First-principles data

compound & system & functional & remark & result \\
\hline
fluorine-terminated m-HfO$_{2}$($\bar{1}$11) with a F surface density of 18.3 nm⁻² & reaction Hf(NH2)2* + F* + NH3(g) → Hf(NH2)3* + HF(g) at a top Hf atom (originally bonded to already come out onto the surface, 6.3 Å from its site, and has 6 F), after surface restructuring, in a cell of 1.31 nm² & HSE06-D3(BJ)//r2SCAN+rVV10 & not checked against measurements; the surface has many rebuilt forms, and lower ones may exist; the surface is metastable, as it has a lower form & reaction energy of the ligand's uptake 0.54 eV \\
w-Zn$_{0.67}$Mg$_{0.33}$O with 2.08% S on the anion sublattice & no applied stress, one SQS realization with cell contents Zn$_{32}$Mg$_{16}$O$_{47}$S & r2SCAN+rVV10 & the same calculation in HSE06 missed its lab check & computed band gap (counting any defect levels) 2.0 eV \\
amorphous SiO$_{2}$ with one added Al atom & charge state q = +1, electron chemical potential at midgap, average over the cells' most stable sites & r²SCAN & not checked against measurements; a learned potential made the glass & heat of solution relative to bulk Al 0.61 eV; dissolution energy with respect to a free Al atom -2.97 eV \\
SiH$_{4}$ adsorbed on the bare (111) facet of Pt & coverage 0.94 per nm², reacted: split into SiH (on Pt) and 3 × H (on Pt), 3 Si-H bonds opened & vdW-DF2 & - & shortest bond from adsorbate Si to surface Pt 2.32 Å \\
fluorinated (10$\bar{1}$0) facet of wurtzite-phase ZnO carrying 11.9 F per square nanometre & ligand transfer F* + AlCl(CH3)2 → Cl* + AlF(CH3)2, which hands Cl to a top Zn atom (originally bonded to 4 F and 1 O; already with 1 Cl in place of as many F), surface area of 1.34 nm² per cell & transition-state theory on RPBE//r2SCAN+rVV10 & r2SCAN+rVV10 missed its lab check on barriers; a higher saddle may lie on the way; a lower path may exist; the products lie above the transition state; the surface is metastable, as it has a lower form & log10(k/s⁻¹) from the adsorbed state at 150 °C 10.4; log10(k/s⁻¹) from the adsorbed state at 250 °C 10.8; log10(k/s⁻¹) from the adsorbed state at 350 °C 11.1 \\
bcc W(110) with one adsorbed Al atom per cell & 114 Å² surface cell & PBEsol + SOC + Boltzmann transport & the same calculation in r2SCAN missed its lab check & surface diffuseness 1 − p (0 = fully specular) 0.365; Δρ·d per surface, thick-film limit, averaged over current directions 5.76 μΩ cm nm; thickness-normalised excess resistivity Δρ·d for one surface of a thick film, current in the [001] direction 6.74 μΩ cm nm; thickness-normalised excess resistivity Δρ·d for one surface of a thick film, current in the [1$\bar{1}$0] direction 4.78 μΩ cm nm; diffuse scattering cross section per defect 33.9 Å²; ρt (defective) − ρt (clean), scaled to an areal defect density of 1 nm⁻² 5.34 μΩ cm nm \\
gaseous Zr(NEtMe)2⁻ & doublet, anion of: bis(ethylmethylamido)zirconium & ωB97X-D3(BJ) & - & Zr–N distance (center to ligand) 2.073 Å; N–Zr–N valence angle 131 degrees \\
interstitial F in amorphous In-Ga-Zn-O with an In:Ga:Zn atomic ratio of 2:1:3 & site occupied as fluoride at defect charge -1, F sitting 2.02 and 2.40 Å from two Zn cations and 2.14 Å from one In, electron chemical potential at the CBM, ½F$_{2}$ reference state & HISS & a learned potential made the glass; not checked against measurements; one site in one model & E$_{f}$ (q = -1) -3.87 eV \\